We ran DFT-r2SCAN on the ε-Fe2N(10-10) surface (terminated by a half-occupied layer of Fe2N, with Fe2N and Fe2N beneath) and found that its mean in-plane tensile surface stress is 1.0 N/m.
When a pair made of Ge at a substitutional site and Te at a substitutional site in Si is calculated with DFT-r2SCAN, the (+1/+2) defect level above the top of the valence band is 0.42 eV and the (0/+1) defect level above the top of the valence band is 0.68 eV.
We ran DFT-HSE06 on Cl migration by the vacancy mechanism in Al2O3 (corundum, on O's site, paired with a vacancy of O, charge +3) (remark: this method missed its lab check) and found that its migration energy for three-dimensional diffusion is 2.20 eV.
We ran DFT-r2SCAN on a statistically disordered mixed crystal of AuAl0.476In1.524 (space group Fm-3m) and found that its mixing energy is 39.0 meV/atom, its mixing enthalpy interaction parameter is 0.323 eV per shared site, its volumetric mass density is 9.60 g/cm^3 and its relative volume deviation from Vegard's law is -0.2 %.
We ran DFT-r2SCAN on a statistically disordered mixed crystal of Ni0.5Co0.5Al (space group Pm-3m) and found that its average Ni–Al bond length is 2.48 angstrom and its average Co–Al bond length is 2.47 angstrom.
When the C7H7KO6S(100) surface (space group P-1) (H2O2-terminated, with 2 H beneath, from the bulk band edges) is calculated with r2SCAN+rVV10, the conduction band minimum below the vacuum level is 3.36 eV.
We ran DFT-HSE06 on the Bi2Mg2Sr(0001) surface (space group P-3m1) (Mg-terminated, with Bi beneath, from the bulk band edges) and found that its conduction band minimum below the vacuum level is 2.81 eV.
We ran r2SCAN+rVV10 on I6PuSb (space group C2) and found that its local magnetic moment on Pu is 4.92 μB.
We ran DFT-r2SCAN on HfN2Zr (space group P63/mmc) and found that its calculated band gap is 0.00 eV.
When the AlB8Ni9(110) surface (space group Cmcm) (B-terminated, with Ni3B2 beneath) is calculated with DFT-r2SCAN, the perpendicular relaxation of the outermost boron atoms away from the slab's central plane is -0.23 angstrom.
We ran r2SCAN with HSE06 band edges on a missing Er atom in ClErMoO4 (space group C2/m) (remark: further charges may be stable; 4f levels left out) and found that its (-1/+1) defect level above the top of the valence band is 0.54 eV, its (-1/+1) defect level below the bottom of the conduction band is 3.22 eV, its (-2/-1) defect level above the top of the valence band is 1.83 eV, its (-2/-1) defect level below the bottom of the conduction band is 1.92 eV, its (-3/-2) defect level above the top of the valence band is 2.25 eV and its (-3/-2) defect level below the bottom of the conduction band is 1.51 eV.
We ran r2SCAN+rVV10 with HSE06 band edges on a Cu self-interstitial in CuKS (space group Pnma) and found that its ZPL (h⁺ capture at q = 0) is 2.11 eV, its structural relaxation energy after a defect of charge 0 captures a hole is 0.76 eV, its emission peak energy for radiative hole capture in charge state 0 is 1.35 eV and its PL band width W(300 K) for hole capture by the 0 state is 0.47 eV.